{"compound": "MgAs2O6", "space_group": "P-31m", "method": "HSE06", "calculated min. direct gap [eV]": 5.499}
{"compound": "InGeBr3 (10-11)", "space_group": "R-3", "system": "12.2 Å thick film", "method": "HSE06", "calculated min. direct gap [eV]": 2.617}
{"compound": "Ta2RuNiSi2 (11-20)", "space_group": "R3m", "system": "4.1 Å thick film", "method": "HSE06", "calculated min. direct gap [eV]": 0.237}
{"compound": "PbZrF6 (lead hexafluorozirconate)", "system": "thin (110)-oriented layer, with a thickness of about 9 Å", "method": "HSE06", "calculated min. direct gap [eV]": 6.836}